{"compound": "a free-standing (001) film of 6 cation layers cut from polar orthorhombic (Pca21) Hf0.5Zr0.5O2", "system": "polar axis c, Hf and Zr in alternate planes, with 2 × (O replaced by NH) on each face per 26 Å² cell, faces named by its polarization as cut", "method": "PBEsol on r²SCAN+rVV10 geometries", "remark": "not checked against measurements; the film left that phase as it relaxed, and what it became depends on the search; rough, as the bare film leaves this phase", "substitution energy relative to the clean slab, per O replaced by NH, with NH₃ as reactant and H₂O as by-product (negative if exothermic) [eV]": 0.945}
{"compound": "slab model of the tetragonal HfO₂ (101) surface (P42/nmc, free-standing, 3 cation layers)", "system": "Miller indices referred to a 3.6 × 3.6 × 5.2 Å cell, 4 H₂O adsorbed per 45 Å² surface cell on each side", "method": "r²SCAN on r²SCAN+rVV10 geometries", "remark": "the same calculation in r2SCAN+rVV10 missed its lab check; the bare film is only metastable; it may have no barrier to the lower form; only metastable", "ΔE_ads per H₂O vs. the bare slab (exothermic if negative) [eV]": -1.139}
{"compound": "free-standing ZrO₂ slab (parent phase: polar orthorhombic Pca21, orientation: (010), cation layers: 6)", "system": "polar direction c, 3 O → 2 N exchanges at a density of 1 per 27 Å² on each side", "method": "LDA on r²SCAN+rVV10 geometries", "remark": "not checked against measurements; the bare film is only metastable", "substitution energy relative to the bare film per 3 O replaced with 2 N, with NH₃ as reactant and H₂O as product (negative if favourable) [eV]": 4.740}